r2SCAN+rVV10 run on tetragonal Ba2FeZnN (barium iron zinc nitride) (space group P4/mmm) (remark: not the ground state; doubtful) finished: formation energy = -0.19 eV per atom
r2SCAN run on monoclinic Co6SiGe3 (space group Cm), -2.4% strain applied along the [001] axis finished: volume = 12.1 Å³ per atom
PBEsol run on monoclinic Pb3Te2Br2 (space group C2/m) finished: shear modulus (Hill average) = 8.65 GPa, Young's modulus (Hill average) = 21.62 GPa, Poisson's ratio (Hill average) = 0.250, longitudinal speed of sound in a polycrystal = 1.960 km/s, transverse speed of sound in a polycrystal = 1.132 km/s
optB88-vdW run on Al5Sn3 (space group P4/mmm) finished: volume = 22.5 Å³ per atom
rMS-RPBEl run on trigonal Pt-Pd-Co compound Pt2PdCo3 (space group P3m1) finished: net magnetic moment = 1.09 μB per atom
SevenNet-0 (machine-learned potential) run on cubic Li4Ta3NbO12 (lithium tantalum niobium oxide) (space group Im-3m) finished: bulk modulus = 195 GPa
r2SCAN run on trigonal Mn3Pb3Se5Te (space group P3m1) finished: largest spin moment on one atom = 4.494 μB
HSE06 run on CaO2 (space group I4/mmm), at 12 GPa finished: calculated band gap = 4.78 eV
PBEsol run on HfTi3Mo2Ge4 (space group Amm2) finished: density of states within about 0.2 eV of the Fermi level = 0.367 states/eV per atom
MACE-MPA-0 (machine-learned potential) run on tetragonal Y5SbBi4 (space group I4/m) finished: volume = 31.6 Å³ per atom
PBEsol run on monoclinic GdSbO4 (space group P2/c) finished: net magnetic moment = 1.17 μB per atom
SOGGA run on monoclinic Na2FeGeS4 (space group C2), moments aligned in the same direction finished: net magnetic moment = 0.50 μB per atom